| Crystal | Space group | Case | Method | Remark | Change in the rigid work of separation per B atom (from the pure crystal's) [eV] | Peak traction (in rigid separation, estimated at r2SCAN's peak opening) [GPa] | Relative change in the peak traction (from the pure crystal's, estimated at r2SCAN's peak opening) [%] |
|---|---|---|---|---|---|---|---|
| AlN | P63mc | cleavage through a sheet of B on Al sites in the (10-10) plane, wurtzite structure, 1.62 B per nm² or 1 per 4 primitive cells of the plane, neutral cell, cut between atomic planes 1.79 Å apart, with Al and N outermost on both sides | r2SCAN+rVV10 on r2SCAN geometries | not checked against measurements | -0.36 | 45.4 | 0.0 |
| copper | Fm$\bar{3}$m, no. 225 | cleavage fracture along a (111) sheet of B_i defects, 4.52 B atoms/nm² (1 per 4 primitive surface cells), charge-neutral supercell, cleaved between atomic layers 2.06 Å apart | r2SCAN+rVV10 on r2SCAN geometries | not checked against measurements | 0.57 | 25.7 | 7.0 |